Calculated properties

Calculations on ordered Ga0.5Al0.125In0.375As0.5Sb0.5 (Cm) with PBEsol yield a formation energy from the elements of -0.01 eV atom⁻¹.
With PBEsol+D3(BJ), we obtain for MgCd3Te2Se2 (Cmm2) a formation energy from the elements of -0.50 eV atom⁻¹.
With LDA, we obtain for Zn on the Ga site (Zn_Ga) in Ga2ZrSc2 (P4/mbm) (1 in every 12 substituted) a D(E) averaged from about 0.4 eV below to about 0.4 eV above EF of 1.145 states/eV per atom.
Calculations on the (10-10) surface plane of Ag3Pd2Mg3 (P-62m) (18.8 Å slab) with optB88-vdW yield a D(E) averaged from about 0.2 eV below to about 0.2 eV above EF of 0.325 states/eV per atom.
Calculations on HfTe3 (P-1) with rVV10 yield a cell volume per atom of 30.3 Å³/atom.
Calculations on the (101) surface plane of PdCoZr4 (P4/mcc) (6.2 Å slab) with r2SCAN yield a D(E) averaged from about 0.2 eV below to about 0.2 eV above EF of 1.027 states/eV per atom.
Calculations on ScSbS3 (C2/m) with r2SCAN yield an electron effective mass m* of 0.71 m0.
With r2SCAN, we obtain for Co on the Rh site (Co_Rh) in Al3PdRh2Zr3 (P31m) (1 in every 6 substituted) a D(E) averaged from about 0.4 eV below to about 0.4 eV above EF of 0.466 states/eV per atom.
Calculations on a (101) film of Pd3ScCa2 (thickness ≈ 10 Å, indices referred to the ordered cell, La substituted for the outermost Ca) with MVS yield a D(E) averaged from about 0.2 eV below to about 0.2 eV above EF of 0.678 states/eV per atom.
Calculations on As on the Te site (As_Te) (site 1 of 5) in ordered Mg0.4Cd0.4Zn0.2Te (Cm) (1 in every 15 substituted) with PET-OMat-S (machine-learned potential) yield an energy of substitution of 1.37 eV.
Calculations on Ru on the Co site (Ru_Co) in CoRhW2 (I4/mmm) (1 in every 8 substituted) with LDA yield a D(E) averaged from about 0.4 eV below to about 0.4 eV above EF of 0.652 states/eV per atom.
With r2SCAN, we obtain for NiFe5Mn (R3m) a length of lattice vector a of 2.558 Å and a c lattice constant of 44.20 Å.
With PBEsol, we obtain for ordered In0.2Ga0.8P0.8Sb0.2 (Imm2) a cell volume per atom of 22.5 Å³/atom.
Calculations on a sheet of ZrSnSe4 (P2/c) (1 layer) with vdW-DF2 yield a cleavage energy of 0.24 J m⁻².
Calculations on W3SiO8 (C222) with SOGGA11 yield a D(E) averaged from about 0.4 eV below to about 0.4 eV above EF of 0.249 states/eV per atom and a ΔE_mix vs. I41/amd WO2 and I41/amd SiO2 of 71.26 meV atom⁻¹.
Calculations on the (010) surface of TlTaSe3 (Pnma) (3.6 Å film) with PBEsol yield a CBM depth below vacuum of 5.15 eV.